Computed values

With CAM-B3LYP, we obtain for Zr replacing Al in 3C-aluminium nitride (1/27 substitution) (remark: doubtful) a net spin magnetic moment per cell of 0.250 μ_B and a max. atomic spin moment m_s of 0.058 μ_B.
Calculations on a (010)-oriented surface of La₂Fe₂Al₂C (C2/m) (6.3 Å slab) with r²SCAN yield a work function of 3.67 eV.
Calculations on Ge replacing In in YScInN₃ (Pmmn) (1/8 substitution) with SCAN+rVV10 (remark: doubtful: it includes the strain energy of another functional's geometry) yield an energy of substitution of 1.71 eV.
With optB88-vdW, we obtain for the (110) surface of IrInO4 (I41md) (9.3 Å film) an ionization potential of 6.32 eV.
With PBEsol, we obtain for a neutral Fe vacancy (site 1 of 3) in Fe₅Ga₃ (Cmmm) (32-atom simulation cell, Fe-rich chemical potentials) an E_f of 1.48 eV.
Calculations on a (112̄0)-oriented surface of Cd₂Zn₃STe₄ (R3m) (4.3 Å slab) with HISS yield a calculated minimum vertical band gap of 3.449 eV.
With HSE06, we obtain for Mg₄YPt₅ (P4/mmm) a D(E) averaged from about 0.2 eV below to about 0.2 eV above E_F of 0.192 states/eV per atom.
Calculations on Hf replacing Y in orthorhombic perovskite YGaO₃ (dopant: Hf, 12.5%) with r²SCAN yield a cell parameter a of 5.574 Å, a length of lattice vector b of 7.585 Å, a c-axis lattice parameter of 5.241 Å, an average distance from the dopant site to its 8 nearest neighbors of 2.304 Å and a ΔV/V (per-atom volumes) of 0.944 %.